An ordered monolayer of the thiol C18H38S (R-SH → RS* + ½ H2, R = octadecyl) on bare Mo(110) (3.58 molecules per nm², 1 per cell) was studied in rev-vdW-DF2 (remark: this kind of calculation missed its lab check; such changes were mostly too negative), where its work-function modification Δϕ due to the coating equals -1.62 eV.

An ordered monolayer of the thiol C12H10S (R-SH → RS* + ½ H2, R = biphenyl-4-yl) on bare Cu(111) (5.21 molecules per nm², 2 per cell) was studied in r2SCAN+rVV10 on rev-vdW-DF2 geometries (remark: this kind of calculation missed its lab check; without the metal adatoms that real thiolates bind; such changes were mostly too negative), where its work-function modification Δϕ due to the coating equals -1.67 eV.

An ordered monolayer of the amine C12H27N (R-NH2 → RNH2*, R = dodecyl) on pristine Ru(0001) (molecular coverage 5.29 nm⁻², 1 per periodic cell) was studied in rev-vdW-DF2 (remark: this kind of calculation missed its lab check; such changes were mostly too negative), where its work-function modification Δϕ due to the coating equals -3.20 eV.

Within BEEF-vdW on rev-vdW-DF2 geometries, an ordered monolayer of the phosphonic acid C2H7O3P (R-PO(OH)2 → RPO3H* + H*, R = ethyl, H* on a surface anion) on clean alpha-Al₂O₃ (0001) (molecular coverage 2.56 nm⁻², 1 per periodic cell) (remark: this kind of calculation missed its lab check; such changes were mostly too negative; protons moved, so the layer isn't quite the equation's product; includes a rearrangement of the surface) is found to have a ΔWF upon coating (vacuum-level offset, band bending not included) of -0.37 eV.

Within rev-vdW-DF2, an ordered monolayer of the phosphonic acid C10H6F17O3P (R-PO(OH)2 → RPO3H* + ½ H2, R = 1H,1H,2H,2H-perfluorodecyl) on pristine W(110) (molecular coverage 3.54 nm⁻², 1 per periodic cell) (remark: this kind of calculation missed its lab check; such changes were mostly too negative) is found to have a work-function modification Δϕ due to the coating of -0.15 eV.